First-principles data

[r2SCAN-D4//ωB97X-D3(BJ)] gas-phase DI channel e⁻ + MoClBr → 2e⁻ + MoBr⁺ + Cl (remark: not checked against measurements): 0 K thermochemical limit for the reaction = 12.18 eV
[r2SCAN-D4//ωB97X-D3(BJ)] electron-induced dipolar dissociation of gaseous SiF2(NH2) into SiF2⁺ and NH2⁻ (remark: not checked against measurements): 0 K thermochemical limit for the reaction = 12.65 eV
[r2SCAN-D4//ωB97X-D3(BJ)] the gas-phase dissociative electron attachment e⁻ + TeH(OSiMe3) → Te(OSiMe3) + H⁻ (remark: not checked against measurements): 0 K thermochemical limit for the reaction = 1.85 eV
[PBE0-D3(BJ)//ωB97X-D3(BJ)] gas-phase ion-pair formation e⁻ + AlH2Ph → AlHPh⁺ + H⁻ + e⁻ (remark: not checked against measurements): 0 K thermochemical limit for the reaction = 9.35 eV
[CCSD(T)//ωB97X-D3(BJ)] formation of the Se(SiH3)⁺/Cl⁻ ion pair in electron collisions with free Se(SiH3)Cl molecules (remark: not checked against measurements): 0 K thermochemical limit for the reaction = 8.07 eV
[PBE0-D3(BJ)//ωB97X-D3(BJ)] the gas-phase ion-pair formation e⁻ + IF2 → IF⁺ + F⁻ + e⁻ (remark: not checked against measurements): 0 K thermochemical limit for the reaction = 9.31 eV
[B2GP-PLYP-D3(BJ)//ωB97X-D3(BJ)] gas-phase electron-impact dissociative ionization AsOCl3 + e⁻ → Cl⁺ + AsOCl2 + 2e⁻ (remark: not checked against measurements): 0 K thermochemical limit for the reaction = 15.83 eV
[PBE0-D3(BJ)//ωB97X-D3(BJ)] gas-phase dissociative electron attachment e⁻ + SiMe2Et → SiMeEt + CH3⁻ (remark: not checked against measurements): 0 K thermochemical limit for the reaction = 2.89 eV